Ta3NbSn8 (P422)
functional: DFT (r2SCAN)
crystal density: 9.822 g cm⁻³
average nearest-neighbor distance: 2.896 Å
length of lattice vector a: 6.945 Å
c: 5.558 Å
average bond length from Ta to its 10 closest atoms: 2.921 Å
average bond length from Nb to its 10 closest atoms: 2.924 Å

monoclinic Sr₂Zn₂InGa₅ (No. 5)
functional: DFT (r2SCAN)
crystal density: 5.973 g cm⁻³
average nearest-neighbor distance: 2.718 Å
length of lattice vector a: 6.232 Å
b-axis lattice constant: 11.04 Å
c: 6.217 Å
β (conventional cell): 90.13 deg

monoclinic Si₄CSn₂Ge (No. 8)
functional: DFT-PBEsol
crystal density: 4.409 g cm⁻³
average nearest-neighbor distance: 2.238 Å
length of lattice vector a: 13.15 Å
b-axis lattice constant: 3.861 Å
c: 6.546 Å
β (conventional cell): 100.1 deg

orthorhombic BaMg₂Ti₂O₇ (No. 35)
functional: hybrid DFT (HSE06)
crystal density: 4.703 g cm⁻³
average nearest-neighbor distance: 1.979 Å
length of lattice vector a: 5.820 Å
b-axis lattice constant: 16.39 Å
c: 5.829 Å
mean nearest-neighbour distance of Ba: 2.743 Å

Ca2SnS2O2 (Pbam)
functional: hybrid DFT (HSE06)
crystal density: 3.887 g cm⁻³
average nearest-neighbor distance: 2.312 Å
length of lattice vector a: 5.899 Å
b-axis lattice constant: 12.19 Å
c: 3.504 Å
mean nearest-neighbour distance of O: 2.241 Å

monoclinic TaTi₂SnS₈ (No. 10)
functional: r2SCAN+D3(BJ)
crystal density: 4.458 g cm⁻³
average nearest-neighbor distance: 2.453 Å
length of lattice vector a: 6.054 Å
b-axis lattice constant: 3.459 Å
c: 11.60 Å
β (conventional cell): 90.17 deg

orthorhombic ordered MnSi₁.₅Ge₀.₅ (No. 38)
functional: DFT-PBEsol
crystal density: 6.167 g cm⁻³
average nearest-neighbor distance: 2.432 Å
length of lattice vector a: 4.394 Å
b-axis lattice constant: 4.398 Å
c: 7.433 Å
average bond length from Si to its 10 closest atoms: 2.516 Å

orthorhombic SnZnTe₂ (No. 59)
functional: rev-vdW-DF2
crystal density: 5.804 g cm⁻³
average nearest-neighbor distance: 2.846 Å
average bond length from Te to its 4 closest atoms: 2.925 Å

monoclinic AlIn₂Ga₅As₇Sb (No. 6)
functional: DFT (r2SCAN)
crystal density: 5.203 g cm⁻³
average nearest-neighbor distance: 2.494 Å
length of lattice vector a: 7.140 Å
b-axis lattice constant: 4.122 Å
c: 13.78 Å
β (conventional cell): 99.96 deg

tetragonal Sn (No. 96)
functional: hybrid DFT (HSE06)
crystal density: 6.424 g cm⁻³
experimental value: Sn (white tin (tetragonal), I41/amd): density 7.31 g/cm³

cubic ScCo₂Al (No. 221)
functional: DFT (r2SCAN)
crystal density: 6.044 g cm⁻³
average nearest-neighbor distance: 2.511 Å
average bond length from Sc to its 8 closest atoms: 2.627 Å

Mg8Sb3AsN2 (Amm2)
functional: DFT (r2SCAN)
crystal density: 4.207 g cm⁻³
average nearest-neighbor distance: 2.347 Å
length of lattice vector a: 6.031 Å
b-axis lattice constant: 6.027 Å
c: 14.39 Å
average bond length from Sb to its 9 closest atoms: 3.029 Å

monoclinic Hf₂TaNb₃W₂Si₄ (No. 6)
functional: DFT (r2SCAN)
crystal density: 11.06 g cm⁻³
average nearest-neighbor distance: 2.606 Å
length of lattice vector a: 6.182 Å
b-axis lattice constant: 5.088 Å
c: 6.191 Å
β (conventional cell): 90.01 deg

rhombohedral KLi₂Au₃P₂ (No. 166)
functional: DFT-PBEsol
crystal density: 7.132 g cm⁻³
average nearest-neighbor distance: 2.576 Å
length of lattice vector a: 5.669 Å
c: 17.72 Å
average bond length from Li to its 14 closest atoms: 3.256 Å

SiTeS (C2)
functional: r2SCAN+D3(BJ)
crystal density: 3.418 g cm⁻³
average nearest-neighbor distance: 2.265 Å
average bond length from S to its 2 closest atoms: 2.147 Å
average bond length from Te to its 2 closest atoms: 2.501 Å

tetragonal Rb₂CuAuBr₆ (No. 139)
functional: hybrid DFT (HSE06)
crystal density: 4.529 g cm⁻³
average nearest-neighbor distance: 2.692 Å
length of lattice vector a: 7.666 Å
c: 11.37 Å
mean nearest-neighbour distance of Br: 2.404 Å